Simulation summary

Calculations on O substituting for F (4-fold site) in Tl5F3Br2 (C2/m) (1 in 9) with SevenNet-0 (machine-learned potential) (remark: doubtful: it relaxed to a cell whose proportions differ from the given one's by over 8%) yield a substitution energy E_sub of 2.4 eV. Calculations on a P substitutional on C (P(C)) (site 2 of 4) in Hf5Ti2C7 (P-1) (1 out of 14) with rev-vdW-DF2 (remark: doubtful: it includes the strain energy of another functional's geometry) yield a substitution energy E_sub of 0.9 eV. With r2SCAN+SOC, we obtain for a Pb substitutional on Sb (Pb(Sb)) in Ti4AuSbN2 (P-6m2) (1 out of 4) a substitution energy E_sub of 0.4 eV. With hybrid DFT (HSE06), we obtain for a Cd substitutional on Na (Cd(Na)) (7-fold site) in Na2PdS2 (Cmc21) (1 out of 12) (remark: doubtful: it includes the strain energy of another functional's geometry) a substitution energy E_sub of 2.0 eV.